First-principles data

Crystal, Space group, Case, Theory, Remark, Result
cubic perovskite strontium chromite, -, -, vdW-DF2, doubtful, electronic DOS in a window of about ±0.4 eV centered on the Fermi energy 0.561 states/eV per atom
Au2ZnSiO4, P-3m1, "N substituting for O (3-fold site), 25% N", DFT (r2SCAN), doubtful, electronic DOS in a window of about ±0.4 eV centered on the Fermi energy 0.376 states/eV per atom
MgMn6Sn5Ge, "P6mm, hexagonal", -, DFT (r2SCAN), -, electronic DOS in a window of about ±0.4 eV centered on the Fermi energy 0.606 states/eV per atom; spin polarization near EF -37.88 %; largest on-site spin moment 3.659 μ_B; mixing energy relative to MgMn6Sn6 and MgMn6Ge6 in the P6/mmm structure 31.16 meV atom⁻¹
Ta2Se5, C2/m, -, SCAN, -, electronic DOS in a window of about ±0.4 eV centered on the Fermi energy 0.401 states/eV per atom
Sn3Si5, P1, -, DFT (PBEsol), -, electronic DOS in a window of about ±0.4 eV centered on the Fermi energy 0.178 states/eV per atom
LaRu2Cd2B, P4/mmm, "Ir substituting for Ru, 1 in 8", DFT (PBEsol), -, electronic DOS in a window of about ±0.4 eV centered on the Fermi energy 0.610 states/eV per atom
rock-salt TiN, Fm-3m, -, PW91, -, electronic DOS in a window of about ±0.4 eV centered on the Fermi energy 0.419 states/eV per atom
CoNiSi4, "R-3m, rhombohedral", "substitutional Ru on the Co site, sublattice concentration 1/4", SCAN, -, electronic DOS in a window of about ±0.4 eV centered on the Fermi energy 0.209 states/eV per atom